Computed values

β-Ga2O3 (C2/m, no. 12), Rh incorporated on the Ga sublattice (Rh(Ga)), on Ga bonded to 6 O at 2.00 Å on average, magnetization 2 μB per cell at charge +2 and 1 μB per cell at charge +1 | HISS | mass-weighted displacement ΔQ between the charge states (+2/+1) 1.60 amu^½ Å | largest displacement of an atom between the charge states (+2/+1) 0.09 Å
surface SiH3CH3 splitting into CH3 and SiH3, all adsorbed, on Co/Si-terminated CoSi(100) precovered with 3.4 CH2CHCH2 per nm², A = 1.17 nm² | harmonic transition-state theory on rev-vdW-DF2 (remark: this method missed its lab check on clean surfaces' barriers; the layer rearranges into a higher form than its reference, and a lower one may exist) | log10 of the forward rate constant in s⁻¹ (200 °C) 0.5 | log10 of the forward rate constant in s⁻¹ (300 °C) 2.5 | log10 of the forward rate constant in s⁻¹ (400 °C) 3.9 | log10 of the backward rate constant in s⁻¹ (300 °C, per site at unit coverages) 5.5 | log10 of the reaction probability per collision from the gas (300 °C, if the layer doesn't block it) -8.4
alpha-Al2O3, interstitial Rh (Rh(i)), charge +1, spin 1, about S6 symmetry, nucleus: O with 4 Al at 1.88 to 2.09 Å and 1 Rh at 2.15 Å, 2.15 Å from the atom with the most spin, mean of 6 alike | DD-PBE0 on HSE06 geometries | isotropic ¹⁷O hyperfine coupling a -33.8 MHz | axial ¹⁷O hyperfine coupling b (A∥ = a + 2b) -7.54 MHz | quadrupole coupling eQVzz/h of ¹⁷O 1.75 MHz | net spin on the atom (in its Voronoi cell) 0.079 electrons
monoclinic ZrO2 (P21/c, no. 14), complex formed by Al incorporated on the Zr sublattice and Ga incorporated on the Zr sublattice (Al(Zr)–Ga(Zr)), charge -1, spin 1/2, about C1 symmetry, nucleus: Zr with 7 O at 2.05 to 2.28 Å, 3.44 Å from the atom with the most spin | PBEsol on HSE06 geometries (remark: this charge is never the stable one) | quadrupole coupling eQVzz/h of ⁹¹Zr -25.5 MHz | net spin on the atom (in its Voronoi cell) 0.000 electrons
hydroxylated m-HfO2(-111) surface (OH coverage: 2.3 nm⁻² terminal, 2.3 nm⁻² bridging), band of the skeletal bend at Mo bonded to Cl and four O (mixed with the skeletal bend at Hf bonded to seven O; one mode per cell) at the reacting site after the step O-H* + MoO2Cl2 → O-MoO2Cl* + HCl, simulation cell of 1.3 nm² | r2SCAN+rVV10 (remark: such values missed their lab check in r2SCAN+rVV10; the product may have lower forms; less sure, as it couples to atoms that were held) | harmonic wavenumber 306 cm-1 | harmonic wavenumber with D in place of H 305 cm-1
ligand redistribution SiH(OCH3)3(g) + AlH3(g) → SiH2(OCH3)2(g) + AlH2(CH3O)(g) | CCSD(T)//ωB97X-D3(BJ) (remark: not checked against measurements; the saddle lies below the separated products) | activation enthalpy at 298 K (from separated reactants, singlet path) -38.4 kJ/mol
reaction Cu(CH3CH(CH3)NC(CH2)NCH(CH3)CH3)* → Cu* + CH3CH(CH3)NC(CH2)NCH(CH3)CH3* on Al/Cu-terminated η2-CuAl(001) (axes b < c < a) | harmonic transition-state theory on RPBE//rev-vdW-DF2 | log10 of the forward rate constant in s⁻¹ (200 °C) 2.4 | log10 of the forward rate constant in s⁻¹ (300 °C) 4.3 | log10 of the forward rate constant in s⁻¹ (400 °C) 5.6 | log10 of the backward rate constant in s⁻¹ (300 °C, per site at unit coverages) 5.7
gas-phase TS for protolytic formation of Mo(CH2CHCH2)3Cl from Mo(CH2CHCH2)4 and HCl with release of CH3CHCH2, step 2 of the 2-step path with 2S+1 = 1 | ωB97X-D3(BJ) | magnitude of the imaginary frequency 94 cm-1 | H-Cl distance (shorter additional bond between the two reactants) 2.21 Å | H-Cl Mayer bond order (shorter additional bond between the two reactants) 0.17 | H-Cl distance (longer additional bond between the two reactants) 2.28 Å | H-Cl Mayer bond order (longer additional bond between the two reactants) 0.15 | total Hirshfeld charge on the first reactant's atoms 0.54 e
MgF2 (bulk) (P42/mnm), etch reaction MgF2(s) + Hacnac(g) → MgF(acnac)(g) + HF(g) (acnac = 4-iminopent-2-en-2-olate) | RPBE//r2SCAN+rVV10 (remark: only r2SCAN+rVV10 has a lab check's verdict) | overall reaction energy per atom removed 2.57 eV
[Zr(C9H6NO)(OH)3(H2O)] in water, distorted octahedral, singlet, ligand bound by 1 phenolic O and 1 ring N; ligand, in any protonation state: 8-hydroxyquinolinate | B3LYP-D4/C-PCM with no outer waters | bond length from Zr to the ligand's phenolic O 2.111 Å | bond length from Zr to the ligand's ring N 2.417 Å | shortest bond length from Zr to hydroxide 2.005 Å | longest bond length from Zr to hydroxide 2.021 Å | bond length from Zr to water 2.376 Å
PtAl2 (Fm-3m), fluorite-type structure, in biaxial tension in (111), equal strains in the plane, free along its normal | r2SCAN (remark: past the first instability in r2SCAN) | strain energy (at 8% biaxial strain) 134.7 meV/atom | strain energy (at 10% biaxial strain) 206.7 meV/atom | strain energy (at 12% biaxial strain) 290.6 meV/atom | strain energy (at 14% biaxial strain) 384.4 meV/atom | strain energy (at 16% biaxial strain) 485.9 meV/atom | strain energy (at 18% biaxial strain) 592.6 meV/atom
interstitial Fe atom in fluorinated silicate glass (SiOF) containing 7% F, charge state +1, EF at midgap, averaged over the lowest-energy site of each cell | DD-PBE0 on r2SCAN geometries (remark: not checked against measurements; the glass is a bond-switching model) | solution energy (against a free Fe atom) -1.45 eV